| formula | symmetry | case | functional | result |
|---|---|---|---|---|
| CoRhP | P4/nmm | - | r2SCAN | reflectance at a wavelength of 450 nm 47 %; reflectance at a wavelength of 550 nm 49 %; reflectance at a wavelength of 633 nm 48 %; reflectance at a wavelength of 650 nm 47 % |
| Zr2FeCo6 | C2/m | - | r2SCAN | resistivity–mean free path product along the worst axis 19.2 ×10⁻¹⁶ Ω m²; current spin polarization 49 % |
| Ag3CuI4 | I-42m | - | r²SCAN+rVV10 shifted to the HSE06 gap | RI at 589 nm (polarization ⊥ c) 2.32; c-axis refractive index at 589 nm 2.31 |
| Nb2RhTe4 | C2/m | - | r2SCAN | modulus of rigidity 43.5 GPa; elastic modulus 111 GPa; Poisson ratio 0.28; calculated density 8.13 g/cc; B 83.3 GPa; universal elastic anisotropy (AU) 0.33 |
| quadruple perovskite DyCu3Mn4O12 | - | - | r²SCAN+U | bulk modulus 222 GPa |
| V12ZnSn3 | Pmmm | Sn-119 Mossbauer data | r2SCAN | average isomer shift relative to CaSnO3 or SnO2 1.46 mm/s |
| BaYF5 | C2/c | - | r²SCAN shifted to the HSE06 gap | index of refraction at 38° to the a-axis for a wavelength of 589 nm 1.54; refractive index (589 nm, 41° from c) 1.55; refractive index for 589 nm light polarised parallel to the b-axis 1.55 |
| tetragonal BiOBr | - | - | r²SCAN+rVV10 | per-atom electron population of the occupied Br(4p) states 5.4; Br 4p-band center vs. VBM (occupied states) -1.28 eV |